Task: estimate the RPBE on r2SCAN geometries result for the Mg_i defect in TiSi (titanium silicide) (space group Pnma, #62) (remark: not checked against measurements; it pushes an atom of Si off its site).
Answer: heat of solution of Mg from bulk magnesium 5.29 eV

Task: estimate the optB86b-vdW on r2SCAN geometries result for the Cr_Ta defect in Ta (space group P42/mnm, #136) (lowest-energy inequivalent site) (remark: not checked against measurements).
Answer: heat of solution of Cr from bulk chromium 0.10 eV

Q: What does RPBE on r2SCAN geometries give for the Au_Si defect in RuSi (ruthenium silicide) (space group Pm-3m, #221) (remark: not checked against measurements; may not be converged with the cell's size)?
A: The heat of solution of gold (references: bulk Au and bulk Si) is 2.63 eV.

Task: estimate the r2SCAN result for the Ag_i defect in Ti3SiC2 (space group P63/mmc, #194) (remark: not checked against measurements).
Answer: heat of solution of Ag from bulk silver 2.18 eV

Task: estimate the RPBE on r2SCAN geometries result for amorphous Zr41Si11N48 with one added Sb atom (largest interstitial voids as initial sites, relaxed, arithmetic mean over sites) (remark: not checked against measurements; a learned potential made the glass).
Answer: heat of solution relative to bulk Sb 1.00 eV

Q: What does r2SCAN give for the Pd_i defect in Nb (space group Im-3m, #229) (remark: not checked against measurements)?
A: The heat of solution of Pd from bulk palladium is 2.35 eV.

Task: estimate the optB86b-vdW on r2SCAN geometries result for the Os_Al defect in NbAl3 intermetallic (space group I4/mmm, #139) (lowest-energy inequivalent site) (remark: not checked against measurements).
Answer: heat of solution of osmium (references: bulk Os and bulk Al) 1.57 eV

Task: estimate the RPBE on rescaled r2SCAN geometries result for C trapped at a vacancy of N in Ti2AlN (titanium aluminum nitride) (space group P63/mmc, #194) (C coordination: 6 Ti, incl. E_f(V_N) vs. elemental N, C source: CH4, H2 released) (remark: not checked against measurements).
Answer: heat of solution without zero-point correction 2.63 eV and heat of solution with the ZPE correction calculated in r2SCAN 2.10 eV

Task: estimate the RPBE on rescaled r2SCAN geometries result for the He_i defect in Ru2Al3 intermetallic (space group I4/mmm, #139) (lowest-energy site, relative to He gas) (remark: not checked against measurements).
Answer: heat of solution without zero-point correction 4.30 eV and heat of solution with the ZPE correction calculated in r2SCAN 4.40 eV

Q: What does PBEsol on r2SCAN geometries give for the Ir_i defect in V2AlC (vanadium aluminum carbide) (space group P63/mmc, #194) (remark: not checked against measurements)?
A: The heat of solution of Ir from bulk iridium is 2.48 eV.

Q: What does r2SCAN give for the Re_Os defect in OsAl intermetallic (space group Pm-3m, #221) (chemical potentials bounded by the elemental phases or spontaneous vacancy formation, competing compounds not considered) (remark: not checked against measurements)?
A: The Re impurity formation energy in the Os-rich limit, referenced to bulk Re is 0.78 eV and the Re impurity formation energy in the Al-rich limit, referenced to bulk Re is -0.11 eV.

Q: What does RPBE on r2SCAN geometries give for the Ca_Ti defect in TiSi2 (titanium silicide) (space group Cmcm, #63) (chemical potentials bounded by the elemental phases or spontaneous vacancy formation, competing compounds not considered) (remark: not checked against measurements)?
A: The Ca impurity formation energy in the Ti-rich limit, referenced to bulk Ca is 2.22 eV and the Ca impurity formation energy in the Si-rich limit, referenced to bulk Ca is 0.85 eV.

Task: estimate the RPBE on r2SCAN geometries result for the In_Si defect in TaSi2 (tantalum silicide) (space group P6222, #180) (remark: not checked against measurements).
Answer: heat of solution of indium (references: bulk In and bulk Si) 2.01 eV

Task: estimate the r2SCAN on r2SCAN+rVV10 geometries result for one He atom in silicon-rich a-SiN:H ([H] = 13 at.%, cell composition Si52N56H16) (lowest-energy interstitial site of one cell, centre 2.14 Å from the nearest pristine host atom, shortest contact with the host He···H 2.16 Å) (remark: not checked against measurements; the glass is a bond-switching model).
Answer: solution energy (relative to the free gas, negative if bound) 0.10 eV

Task: estimate the RPBE on r2SCAN geometries result for the Cd_W defect in W2C (tungsten carbide) (space group P-31m, #162) (remark: not checked against measurements).
Answer: heat of solution of cadmium (references: bulk Cd and bulk W) 2.71 eV

Q: What does r2SCAN give for amorphous ZnSnO3 with one added Co atom (q = +3, midgap Fermi level, mean over the most stable site in each supercell) (remark: not checked against measurements; a learned potential made the glass)?
A: The heat of solution relative to bulk Co is -1.61 eV and the solution energy referenced to the isolated Co atom is -6.23 eV.

Task: estimate the r2SCAN result for the Ca_Mo defect in MoC (molybdenum carbide) (space group P-6m2, #187) (chemical potentials bounded by the elemental phases or spontaneous vacancy formation, competing compounds not considered) (remark: not checked against measurements).
Answer: Ca impurity formation energy in the Mo-rich limit, referenced to bulk Ca 5.17 eV and Ca impurity formation energy in the C-rich limit, referenced to bulk Ca 4.74 eV

Task: estimate the PBEsol on r2SCAN geometries result for amorphous Ru46W28N26 with one added Y atom (largest interstitial voids as initial sites, relaxed, arithmetic mean over sites) (remark: not checked against measurements; a learned potential made the glass; the glass settled further at some sites; an estimate, as the glass settled further at some sites).
Answer: heat of solution relative to bulk Y -1.96 eV

Q: What does optB86b-vdW on r2SCAN geometries give for the Os_Ta defect in TaC (tantalum carbide) (space group Fm-3m, #225) (chemical potentials bounded by the elemental phases or spontaneous vacancy formation, competing compounds not considered) (remark: not checked against measurements)?
A: The Os impurity formation energy in the Ta-rich limit, referenced to bulk Os is 3.10 eV and the Os impurity formation energy in the C-rich limit, referenced to bulk Os is 2.50 eV.

Q: What does optB86b-vdW on r2SCAN geometries give for In on Ni's site in NiSi2 (space group Fm-3m) (rich limits set by the pure elements or spontaneous vacancies, ignoring other compounds) (remark: not checked against measurements)?
A: The In impurity formation energy in the Ni-rich limit, referenced to bulk In is 4.95 eV and the In impurity formation energy in the Si-rich limit, referenced to bulk In is 3.97 eV.

Task: estimate the r2SCAN result for the La_Al defect in RuAl intermetallic (space group Pm-3m, #221) (remark: not checked against measurements).
Answer: heat of solution of lanthanum (references: bulk La and bulk Al) 3.03 eV

Q: What does RPBE on r2SCAN geometries give for an extra Re atom in amorphous Ru50Zr50 (relaxed from the largest voids, mean over sites) (remark: not checked against measurements; a learned potential made the glass)?
A: The heat of solution relative to bulk Re is 0.75 eV and the solution energy at the transition state of the lowest-barrier hop (bulk Re reference) is 1.74 eV.

Task: estimate the r2SCAN+rVV10 result for one Xe atom in non-crystalline SiO2 of normal mass density from a bond-switching simulation (lowest-energy interstitial site of one cell, centre 2.8 Å from the nearest pristine host atom, shortest contact with the host Xe···O 3.04 Å) (remark: not checked against measurements; the glass is a bond-switching model).
Answer: solution energy (relative to the free gas, negative if bound) 0.04 eV and change in zero-point energy on dissolution 0.01 eV

Task: estimate the r2SCAN result for the Zr_Ru defect in RuTi intermetallic (space group Pm-3m, #221) (remark: not checked against measurements; may not be converged with the cell's size).
Answer: heat of solution of zirconium (references: bulk Zr and bulk Ru) 3.14 eV